[hybrid DFT (HSE06)] Ti6Al2O (No. 225), Mo replacing Ti, 1 of 24 replaced (remark: doubtful: it includes the strain energy of another functional's geometry): substitutional energy = 0.92 eV
[SOGGA] Co2Pt2Cu (No. 44) (remark: doubtful: it includes the strain energy of another functional's geometry): E_f = 0.02 eV atom⁻¹
[DFT-PBEsol] SrAg6Zn6 (No. 12), neutral Ag-site vacancy (site 1 of 3), 26 atoms/cell: average DOS within approximately ±0.4 eV of the Fermi level = 0.351 states/eV per atom
[EAM (force field)] Fe2Co2Ni (I4mm): lowest zone-center optical phonon frequency (negative if imaginary) = 120.4 cm^-1
[DFT-PBEsol] Nb5Te (C2/m), Se substituting for Te, 1 in 4: substitutional energy = -0.23 eV
[WC] Pd3AgTe (No. 11), (010) slab, 4.7-Å-thick slab: average DOS within approximately ±0.2 eV of the Fermi level = 0.614 states/eV per atom
[DFT (LDA)] Ti3RuZn2 (P4/mmm): average DOS within approximately ±0.2 eV of the Fermi level = 0.473 states/eV per atom
[SOGGA] CaYPd6 (P-6m2): average DOS within approximately ±0.4 eV of the Fermi level = 0.811 states/eV per atom
[hybrid DFT (HSE06)] BaSr2Mg2In2 (No. 166), (11-20) slab, 7.8-Å-thick slab (remark: doubtful: it includes the strain energy of another functional's geometry): surface energy γ = 0.63 J/m2
[rev-vdW-DF2] BaSn2Te3 (No. 26), neutral Te self-interstitial, 24-atom host supercell, chemical potentials taken from the elemental phases (remark: doubtful: it includes the strain energy of another functional's geometry): E_form = 1.02 eV
[DFT (r2SCAN)] Sc2PBi (No. 194), (11-20) slab, 5.7-Å-thick slab: CBM depth below vacuum = 4.21 eV
[N12] In3S4 (I41/amd), Ni substituting for In (6-fold site), 1 in 12: average DOS within approximately ±0.4 eV of the Fermi level = 0.176 states/eV per atom, spin polarization near EF = -3.34 %
[DFT (r2SCAN)] NiCu8Ga6 (No. 148), (0001) slab, 9.9-Å-thick slab: electron work function = 4.27 eV
[PET-OMAD-S (machine-learned potential)] La7YHf6 (No. 38): V/N = 27.5 Å³ per atom
[hybrid DFT (HSE06)] LaY4Se5 (R-3m): average DOS within approximately ±0.2 eV of the Fermi level = 0.455 states/eV per atom
[DFT (LDA)] CsRbIn2O2 (No. 8), (010) slab, 7.1-Å-thick slab (remark: doubtful: the cells may differ in a second way, such as a distortion that only some of them made, so their differences needn't come from the stated change): surface energy γ = 0.39 J/m2